Calculated properties

When the dissociation step *Al(CH₂CHCH₂)(C₂H₅)₂ → *Al(C₂H₅)₂ + *CH₂CHCH₂ on the (110) facet of IrAl terminated by both Al and Ir is calculated with rev-vdW-DF2 (remark: this method missed its lab check), the Ea from the adsorbed reactant is 0.41 eV and the transition-state level on the energy profile, with the gas-phase reactant as zero is -2.52 eV.
We ran RPBE//rev-vdW-DF2 on CF₂* dissociation to CF* + F* on C/Ru(0001) with 3.9 C atoms/nm² (1.02 nm² of surface per periodic cell) (remark: the search may have missed a lower arrangement of the layer) and found that its Ea from the adsorbed reactant is 0.28 eV, its Ea,rev (from separately adsorbed products) is 0.83 eV and its difference in gas-referenced transition-state energy between the covered and clean surfaces (covered − clean) is 0.27 eV.
We ran r2SCAN+rVV10//rev-vdW-DF2 on the surface reaction SiHCl_ads → SiH_ads + Cl_ads on single-crystal Mo(321) (remark: the same calculation in rev-vdW-DF2 missed its lab check) and found that its Ea from the adsorbed reactant is 0.06 eV.
We ran optB88-vdW//rev-vdW-DF2 on cyclo[C(CH₂CH₃)(SiH₃)CHCHCHCH]* -> cyclo[C(CH₂CH₃)(SiH₂)CHCHCHCH]* + H* on Si-terminated CoSi₂(111) (remark: the same calculation in rev-vdW-DF2 missed its lab check) and found that its Ea from the adsorbed reactant is 0.66 eV and its transition-state level on the energy profile, with the gas-phase reactant as zero is -0.05 eV.
We ran optB88-vdW//rev-vdW-DF2 on SiIN(C(CH₃)(NCH₃))(CH₃)_ad → SiN(C(CH₃)(NCH₃))(CH₃)_ad + I_ad on NiSi₂(111) (Si termination) (remark: the same calculation in rev-vdW-DF2 missed its lab check) and found that its Ea from the adsorbed reactant is 0.24 eV.
We ran RPBE//rev-vdW-DF2 on the reaction cyclo[CH(SiCl2)CHCHCHCH]* → cyclo[CH(SiCl)CHCHCHCH]* + Cl* on Si-terminated ZrSi2(021) (axes c < a < b) and found that its Ea from the adsorbed reactant is 0.51 eV.
When the reaction Cu(hfac)2* → Cu(hfac)* + hfac* on Al-terminated θ-CuAl2(001) precovered with 1.1 hfac per nm² (1.83 nm² cell, hfac: hexafluoroacetylacetonate) is calculated with RPBE//rev-vdW-DF2 (remark: the surface itself rearranges; the layer rearranges into a higher form than its reference, and a lower one may exist; only an estimate, as no saddle converged), the Ea from the adsorbed reactant is 0.13 eV.
When the reaction Al(CH3)3* → Al(CH3)2* + CH3* on Al/Ni-terminated NiAl(110) precovered with 3.7 (Cp) per nm² (1.64 nm² of surface per periodic cell) is calculated with RPBE//rev-vdW-DF2 (remark: it may split as it lands; the barrier may be too high, as the path starts above the reactants' lowest state; the saddle has no imaginary mode on a rigid slab; the saddle is mainly another motion than the bond's breaking; the reactant is unbound in this method, so this means little), the Ea from the adsorbed reactant is 1.83 eV.
When the surface reaction AlF₃_ads → AlF₂_ads + F_ads on single-crystal Ir(111) is calculated with optB88-vdW//rev-vdW-DF2 (remark: the same calculation in rev-vdW-DF2 missed its lab check), the Ea from the adsorbed reactant is 1.11 eV and the transition-state level on the energy profile, with the gas-phase reactant as zero is -0.16 eV.
When splitting of CCHCHCHCCHCHC* into CHCHCHC* and CCHCHC* on the (111) face of rhodium with preadsorbed iodine at 3.0 × 10¹⁴ cm⁻² (1.01 nm² of surface per periodic cell) is calculated with rev-vdW-DF2 (remark: this method missed its lab check on clean surfaces' barriers), the Ea from the adsorbed reactant is 1.15 eV, the Ea,rev (from separately adsorbed products) is 1.32 eV and the difference in gas-referenced transition-state energy between the covered and clean surfaces (covered − clean) is 0.60 eV.
When fluorine abstraction from adsorbed Al(N(CH₃)₂)2F by the aluminum/cobalt-terminated (110) face of CoAl to leave Al(N(CH₃)₂)2 and F on the surface is calculated with r2SCAN+rVV10//rev-vdW-DF2 (remark: the same calculation in rev-vdW-DF2 missed its lab check; the slab's lower magnetic state isn't used; the top lies below the separated reactants or products), the Ea from the adsorbed reactant is 0.67 eV and the transition-state level on the energy profile, with the gas-phase reactant as zero is -2.03 eV.
We ran r2SCAN+rVV10//rev-vdW-DF2 on CHCCCHCHC* → CHCHCCCH* + C* on Ni/Si-terminated NiSi(111) (remark: the same calculation in rev-vdW-DF2 missed its lab check) and found that its Ea from the adsorbed reactant is 1.40 eV.
We ran optB88-vdW//rev-vdW-DF2 on CHCC* → CHC* + C* on Al/Sc-terminated Al₃Sc(111) (remark: the same calculation in rev-vdW-DF2 missed its lab check; a much lower path may exist) and found that its Ea from the adsorbed reactant is 1.23 eV.
When the surface reaction WO₂I₂_ads → WOI₂_ads + O_ads on single-crystal W(110) is calculated with r2SCAN+rVV10//rev-vdW-DF2 (remark: the same calculation in rev-vdW-DF2 missed its lab check), the Ea from the adsorbed reactant is 0.63 eV and the transition-state level on the energy profile, with the gas-phase reactant as zero is -5.41 eV.
When the reaction Al(N(CH3)3)* → Al* + N(CH3)3* on Al-terminated Al3Ti(110) is calculated with r2SCAN+rVV10//rev-vdW-DF2 (remark: the same calculation in rev-vdW-DF2 missed its lab check), the Ea from the adsorbed reactant is 0.73 eV.
We ran rev-vdW-DF2 on the dissociation step *Ti(HBr)NBr₂ → *TiNBr₂ + *HBr on the (100) facet of TiN terminated by both N and Ti (remark: this method missed its lab check; a bond is so stretched that an adsorbate may be little more than its pieces; freeing the products takes more than this barrier; a reactant or product has no intact minimum) and found that its Ea from the adsorbed reactant is 0.04 eV.
We ran optB88-vdW//rev-vdW-DF2 on the dissociation of adsorbed CH₃N into adsorbed CH₃ and N on the Al/Rh-terminated RhAl(110) surface (remark: the same calculation in rev-vdW-DF2 missed its lab check) and found that its Ea from the adsorbed reactant is 1.97 eV.
We ran r2SCAN+rVV10//rev-vdW-DF2 on the reaction MoO(NH)(OH)Cl* → MoO(OH)Cl* + NH* on Mo/N-terminated β-Mo2N(001) (remark: the same calculation in rev-vdW-DF2 missed its lab check) and found that its Ea from the adsorbed reactant is 1.49 eV.
When *Ta(NH)Cl₅ → *Ta(HCl)NCl₄ on ε-TaN(101̄1) (N-terminated) is calculated with RPBE//rev-vdW-DF2 (remark: the path may rise further; only an estimate, as no saddle converged; the top lies below the separated reactants or products), the Ea from the adsorbed reactant is 0.62 eV.
When the Si₃H₈_ads → SiH₃SiH₂_ads + SiH₃_ads step on the Ru/Si-terminated surface of CsCl-type RuSi(110) is calculated with optB88-vdW//rev-vdW-DF2 (remark: the same calculation in rev-vdW-DF2 missed its lab check; an adsorbate has partly split; the barrier may be too low, as DFT didn't follow the whole path; it probably has a faster way to split), the Ea from the adsorbed reactant is 1.05 eV.
We ran rev-vdW-DF2 on CH₃C_ad → CH₂C_ad + H_ad on IrSi (011) (Si-terminated, axes b < a < c) (remark: this method missed its lab check) and found that its Ea from the adsorbed reactant is 0.69 eV.
We ran optB88-vdW//rev-vdW-DF2 on cleavage of bromine from surface-bound SiBr₂N(CH₃)₂, with SiBrN(CH₃)₂ and Br both staying adsorbed, on NbSi₂(101̄2) terminated by silicon (remark: the same calculation in rev-vdW-DF2 missed its lab check) and found that its Ea from the adsorbed reactant is 0.36 eV.
When the reaction Ti(CH3NCH2)(N(CH3)2)2(Cp)* → Ti(N(CH3)2)2(Cp)* + CH3NCH2* on Al-terminated γ-TiAl(110) is calculated with rev-vdW-DF2 (remark: this method missed its lab check; the program warned about an electronic state), the Ea from the adsorbed reactant is 0.40 eV.
When the reaction cyclo[CH(SiH3)CHCHCHCH]* → cyclo[CH(SiH2)CHCHCHCH]* + H* on Si-terminated TiSi(210) (axes b < c < a) is calculated with rev-vdW-DF2 (remark: this method missed its lab check), the Ea from the adsorbed reactant is 0.16 eV and the transition-state level on the energy profile, with the gas-phase reactant as zero is -1.55 eV.
We ran r2SCAN+rVV10//rev-vdW-DF2 on the surface reaction NO(ads) → N(ads) + O(ads) on Cu(111) (remark: the same calculation in rev-vdW-DF2 missed its lab check) and found that its Ea from the adsorbed reactant is 1.38 eV.
We ran RPBE//rev-vdW-DF2 on the reaction SiH2CH3* → SiHCH3* + H* on Si-terminated tetragonal MoSi2(112) (remark: the saddle has no imaginary mode on a rigid slab) and found that its Ea from the adsorbed reactant is 0.48 eV.
When the reaction CCHCC* → CHC* + C2* on Co(0001) is calculated with r2SCAN+rVV10//rev-vdW-DF2 (remark: the same calculation in rev-vdW-DF2 missed its lab check; its magnetic state may differ from rev-vdW-DF2's), the Ea from the adsorbed reactant is 1.17 eV.
We ran r2SCAN+rVV10//rev-vdW-DF2 on cleavage of bromine from surface-bound SiBr₃, with SiBr₂ and Br both staying adsorbed, on Mo₃Si(110) terminated by silicon (remark: the same calculation in rev-vdW-DF2 missed its lab check) and found that its Ea from the adsorbed reactant is 0.22 eV.
When cleavage of chlorine from surface-bound SiCl₃CH₃, with SiCl₂CH₃ and Cl both staying adsorbed, on C54-TiSi₂(111) terminated by silicon is calculated with RPBE//rev-vdW-DF2 (remark: the reactant is unbound in this method, so this means little), the Ea from the adsorbed reactant is 1.05 eV.